1. Si-I, substitutional bismuth neighboring substitutional gold, total magnetization (μB): 3 for q = +1, 2 for q = 0, metastable minimum for q = 0: r2SCAN (remark: the spin is unsure; a lower electronic state was found; such values missed their lab check) 0 K emission peak width (FWHM) for capture of a CBM electron by the +1 charge state 0.07 eV
2. rock-salt MgO, magnesium-site mercury, net magnetization 0 μB (q = 0), 1 μB (q = -1): r2SCAN mass-weighted atomic displacement between the relaxed 0 and -1 charge states 1.19 amu^½ Å, largest shift in atomic position between the relaxed 0 and -1 charge states 0.09 angstrom
3. AlAs [F-43m], As primary knock-on atom (PKA), 4-fold coordinated by Al, 144 atoms in the cell, 0 K, knock-on direction ≈3° from [111] and 68° from an outward bond vector, Al atom 4.2 Å ahead and 2.1 Å off that line, one run with recoil energy 14.3 eV: r2SCAN (remark: not checked against measurements) trajectory maximum of E_pot − E_pot(perfect crystal) 12.05 eV
4. Si–O bond-breaking reaction of the OH⁻ anion with the silylated oxide or low-κ film model cluster Si(OH)3-OSi(CH3)3 in water, 3 additional explicit water molecules, 1 M etchant, associative mechanism: LC-ωPBE-D3(BJ)/SMD//B3LYP-D4 (remark: this method missed its lab check) complexation free energy at 25 °C (reactant complex minus separated reactants) -3.9 kJ/mol, Gibbs free energy of the first transition state (Si-O bond formation) relative to the separated reactants at 25 °C 51.3 kJ/mol, G_rel of the intermediate (adduct, 25 °C, separated reactants as reference) 31.1 kJ/mol, ΔG‡(TS2) with respect to the separated reactants for Si–O bond scission at 25 °C 48.4 kJ/mol, Gibbs free energy of the product complex relative to the separated reactants at 25 °C 12.6 kJ/mol
5. fourth intermediate in the aqueous cleavage of the Ge-N bond of GeF3-NHGe(OH)3 (a cluster model of the oxidised surface of a nitride of Ge) by OH⁻, 3 further explicit waters, etchant at 1 mol/L, associative path; at this point: adduct: B3LYP-D4/C-PCM germanium–nitrogen separation along the bond to the leaving group 2.103 angstrom
6. 2H-MoS2 [P6_3/mmc], sulfur-site phosphorus neighboring sulfur-site nitrogen, 2H phase, experimental lattice constants, charge state 0, C_3v symmetry: RPBE (remark: the structure may be metastable in r2SCAN) mean N–Mo distance (defect N to 3 Mo neighbours) 2.008 angstrom, phosphorus–nitrogen bond distance in the defect center 2.055 angstrom
7. COH* → OH* + C* on Al/Cu-terminated θ-CuAl2(101): harmonic transition-state theory on optB88-vdW//rev-vdW-DF2 (remark: the same calculation in rev-vdW-DF2 missed its lab check on barriers) 200 °C forward rate constant, log10(k/s⁻¹) 12.3, 300 °C forward rate constant, log10(k/s⁻¹) 12.5, 400 °C forward rate constant, log10(k/s⁻¹) 12.6
8. amorphous In-Ga-Zn oxide (In:Ga:Zn = 1:3:2), O atom (bonded to 1 In, 1 Ga and 2 Zn at 1.85 to 2.41 Å), defect-free, quenched sample 8: r2SCAN with semicore states (remark: such values missed their lab check; a learned potential made the glass) ¹⁷O QCC (C_Q) -2.17 MHz
9. hydrogen-terminated germanium (111) with one Ge-H bond per top-layer atom, etch step (*Ge)GeH2F + HF(g) + H2O(g) → *GeH + GeH2F2(g) + H2O(g) (HF breaking the last Ge-Ge back bond, with H2O as the proton's relay), simulation cell of 1.25 nm²: HSE06-D3(BJ)//r2SCAN+rVV10 (remark: its k-points omit Γ, so the gap may be too wide) computed initial thin-slab band gap including surface states 1.82 eV, HOMO level of the slab before the etch step (E_vac = 0) -5.00 eV, LUMO level of the slab before the etch step (E_vac = 0) -3.18 eV, computed thin-slab band gap including surface states after the reaction step and removal of any gaseous product 1.82 eV, E_HOMO − E_vac of the slab (after the step, any gaseous product desorbed) -4.87 eV, E_LUMO − E_vac of the slab (after the step, any gaseous product desorbed) -3.06 eV
10. SiICH3 on the Si-terminated C49-TiSi2(021) surface (a < c < b): rev-vdW-DF2 (remark: some starts fell apart, so it may be short-lived) shortest adsorbate-surface Si-Si bond length 2.40 angstrom, intramolecular C–H bond length of the adsorbed species 1.10 angstrom, intramolecular C–Si bond length of the adsorbed species 1.89 angstrom, intramolecular Si–I bond length of the adsorbed species 2.55 angstrom
11. ordered Hf0.5Zr0.5O2 [Pc], hafnium-site scandium neighboring zirconium-site lanthanum, chemically ordered alloy, most stable configuration at every charge state: HSE06 (remark: the pair may not be bound; not checked against measurements) minimum eigenvalue of the elastic dipole tensor P(q = -2), electron chemical potential at the VBM (positive for a defect that expands the host) 13.1 eV, intermediate principal double-force moment of the defect (elastic dipole, positive = expansive), charge -2, Fermi level at the top of the valence band 20.3 eV, P_1 in the -2 charge state for E_F = E_v (elastic dipole principal values ordered P_1 ≥ P_2 ≥ P_3, positive for dilatation of the crystal) 27.0 eV
12. bare β-Ga2O3 (010) surface, surface Ga atom (bonded to 4 O, and to Cl of the adsorbate; 0.3 Å below the adsorbate-free surface's top heavy atom) beside reacted HfCl4 (split into Cl3Hf (on Ga and O) and Cl (on Ga)), areal coverage of 0.73 per square nanometer: r2SCAN+rVV10 (remark: the surface is metastable, as it has a lower form; other products may be lower) min. Ga-O bond distance 1.88 angstrom, largest bond length d(Ga–O) 2.01 angstrom, surface–adsorbate Ga–Cl bond length 2.25 angstrom
13. WOF4* → WOF3* + F* on Si-terminated tetragonal WSi2(112) with 14.5 preadsorbed Si atoms/nm², in-plane cell area 1.24 nm²: harmonic transition-state theory on rev-vdW-DF2 (remark: this method missed its lab check on clean surfaces' barriers; the search may have missed a lower arrangement of the layer; may be too fast, as any rise to the separated fragments isn't counted) log10 of the reaction probability per incident gas molecule at 300 °C -1.2
14. Si3Ge (P-4m2) with C on 0.521% of the Si sites (1.9×10²⁰ cm⁻³), ordered alloy, periodic array of neutral dopants, site beside 4 Si, at the undoped r2SCAN lattice, site symmetry -42m, no spin-orbit coupling: r2SCAN (remark: not checked against measurements; another form is close in energy, and other methods may prefer it) undoped-host energy of the Γ–Z conduction valley 0.33 of the way from Γ toward Z, measured from the CBM 0.189 eV, change on doping of the conduction-band valley energy at 0.33 from Γ to Z relative to E_C 0.011 eV
15. In diffusion in Cu (bulk): PBEsol (remark: the same calculation in r2SCAN missed its lab check) Q_d, including any defect formation 1.79 eV
16. *AlH3Cl → *AlH3 + *Cl on the Al/Ru-terminated RuAl(110) facet: optB88-vdW//rev-vdW-DF2 (remark: this method puts whole depositions too far uphill) energy of reaction with all species adsorbed separately -0.34 eV